Formula, Symmetry, System, Theory, Remark, CBM effective mass [m_e]
C9H5N, "P-1, no. 2", under 3 GPa pressure, HSE06+D3(BJ), doubtful: the cell isn't fully relaxed, 2.52
CH8N4O4Te, P-1, -1% biaxial strain in the (100) plane, r2SCAN+D3(BJ), -, 0.98